Computed values

Task: estimate the r2SCAN result for Fe₃Co₂PtNi₂ (Fmmm, no. 69) (remark: doubtful: it relaxed to a cell whose proportions differ from the given one's by over 8%).
Answer: net moment 1.8 μB/atom

Q: What does MS0 give for MoNi₂Ga (P4/mmm, no. 123)?
A: The energy of formation is -0.2 eV/atom.

Task: estimate the HSE06 result for Pb₄MgS₃Se₂ (I4mm, no. 107).
Answer: volume 26 Å³/atom

Q: What does LDA give for C₉H₉ClO₃ (P2₁, no. 4) (at 1.5 GPa) (remark: doubtful)?
A: The mean electron mass is 5.38 m_e.

Task: estimate the MACE-MPA-0 (machine-learned potential) result for RuPtAgAl (F4̄3m, no. 216).
Answer: lowest optical phonon at the zone centre (negative if imaginary) 93.62 cm⁻¹

Q: What does SOGGA give for YV₂Al₄ (I4/mmm, no. 139) (with the lattice vectors of YTi₂Al₄)?
A: The theoretical band gap is 0.0 eV.

Task: estimate the r2SCAN result for Ge₂HfSiO₈ (Pmmm, no. 47) (with the lattice vectors of Ge₂TiSiO₈).
Answer: bulk modulus 328 GPa

Task: estimate the optB88-vdW result for Sn₂Ge₃Se₅ (R3̄m, no. 166) (remark: doubtful: it includes the strain energy of another functional's geometry).
Answer: energy of formation -0.4 eV/atom

Q: What does PBEsol give for LuHfIn (P4/nmm, no. 129)?
A: The energy of formation is -0.2 eV/atom.

Task: estimate the PBEsol result for Rb₂CdPbTe₄ (P4₂/mcm, no. 132).
Answer: volume 34 Å³/atom

Q: What does PET-OMAD-S (machine-learned potential) give for Ge₄Sn₄S₂Te₅Se (P2/m, no. 10)?
A: The energy of formation is -0.2 eV/atom.

Task: estimate the r2SCAN result for Bi2O2S (Pnnm) (remark: doubtful: the cell may not be fully relaxed).
Answer: mean electron mass 0.21 m_e

Q: What does r2SCAN+rVV10 give for Ni₂CrS₄ (I4̄2m, no. 121)?
A: The energy of formation is -0.5 eV/atom.

Q: What does MACE-MPA-0 (machine-learned potential) give for PuRh2Si2 (I4/mmm) (+1% biaxial strain in the (100) plane) (remark: not the ground state)?
A: The energy relative to the unstrained cell is 2.111 meV/atom and the mean in-plane stress, positive in tension is 1.975 GPa.

Task: estimate the r2SCAN result for Mn₂FeCo (Amm2, no. 38).
Answer: density of states within about 0.2 eV of the Fermi level 1.261 states/eV per atom

Task: estimate the TASK result for C₂Br₃N (Cmc2₁, no. 36) (at 3 GPa).
Answer: hole mass (harmonic mean over directions) 1.373 m_e